Task: estimate the r²SCAN+rVV10 result for H4 O6 P2 Sr1 in P-1.
Answer: mean Bader charge (Sr) 1.71 e, mean Bader charge (H) 0.04 e, mean Bader charge (P) 3.66 e and mean Bader charge (O) -1.53 e

Task: estimate the DFT (r2SCAN) result for In3 Pd4 Zr2 in P-3m1.
Answer: colour CIELAB (L*) 73, colour CIELAB (a*) 0.00, colour CIELAB (b*) 0.00 and colour CIELAB (C*) 0.00

Task: estimate the DFT (r2SCAN) result for Ag2 Ba1 Ga5 in Immm.
Answer: interband ε2 (0.5 eV) 77, interband ε2 (0.75 eV) 53, interband ε2 (1 eV) 44, interband ε2 (1.25 eV) 45, interband ε2 (1.5 eV) 31 and interband ε2 (2 eV) 23

Task: estimate the DFT (r2SCAN) result for cubic antiperovskite Mg3SbN.
Answer: formation energy -0.8 eV/atom

Q: What does DFT (r2SCAN) give for Al2 Rh1 Sc1 in Cmcm?
A: The states at the Fermi level is 0.58 per eV per atom.

Task: estimate the r²SCAN shifted to the HSE06 gap result for O4 Rb2 Sr1 Zn2 in C2/m.
Answer: onset of direct absorption at 1 per μm 3.41 eV, theoretical onset above band gap 0.09 eV, onset of direct absorption at 10 per μm 4.49 eV, direct absorption at 589 nm 0.00 per μm and efficiency of an ideal solar cell 0.5 μm thick by direct absorption 1.7 %

Q: What does DFT (r2SCAN) give for Al1 La1 O8 P2 in P-3?
A: The bulk modulus is 76 GPa.

Task: estimate the r²SCAN+rVV10 result for KAgMgCl6 in C2.
Answer: volume 27 Å³/atom

Q: What does r²SCAN+rVV10 give for Co1 Se2 Ta1 in P21/c?
A: The theoretical band gap with spin-orbit coupling is 0.00 eV.

Q: What does r²SCAN+rVV10 give for Cs2LaCeSe4 in P-3m1?
A: The electrons per atom (filled shells, Ce 4f) is 1.2, the band centre from the valence band top (filled shells, Ce 4f) is -0.23 eV, the electrons per atom (filled shells, Se 4p) is 4.8 and the band centre from the valence band top (filled shells, Se 4p) is -2.53 eV.

Q: What does DFT (r2SCAN) give for Bi6 O15 P2 Zn1 in C2?
A: The electrons per atom (filled shells, Bi 6s) is 1.8, the band centre from the valence band top (filled shells, Bi 6s) is -8.01 eV, the electrons per atom (filled shells, Bi 6p) is 1.3, the band centre from the valence band top (filled shells, Bi 6p) is -3.48 eV, the electrons per atom (filled shells, Zn 3d) is 9.9 and the band centre from the valence band top (filled shells, Zn 3d) is -4.35 eV.

Task: estimate the DFT (r2SCAN) result for In2 N1 O1 Sc6 in Fm-3m.
Answer: mean Bader basin volume (Sc) 12.2 Å³, mean Bader basin volume (In) 37.8 Å³, mean Bader basin volume (O) 12.7 Å³ and mean Bader basin volume (N) 14.5 Å³

Task: estimate the DFT (r2SCAN) result for Hf1 Rh4 Zn3 in P4/mmm.
Answer: elastic constant (C11) 316 GPa, elastic constant (C12) 115 GPa, elastic constant (C13) 158 GPa, elastic constant (C33) 281 GPa, elastic constant (C44) 103 GPa and elastic constant (C66) 65.1 GPa

Q: What does hybrid DFT (HSE06) give for Ce1 Na8 O6 in R-3?
A: The theoretical least direct gap is 4.35 eV and the theoretical band gap with spin-orbit coupling is 4.26 eV.

Task: estimate the r²SCAN+U result for Na3Cr3TiO8 in R-3m.
Answer: energy above hull 12 meV/atom and density 4.06 g/cm³

Task: estimate the DFT (r2SCAN) result for Al1 Hf2 Ta1 in P4/mmm.
Answer: nearest neighbours (Hf–Al) 2.98 Å and nearest neighbours (Hf–Ta) 2.98 Å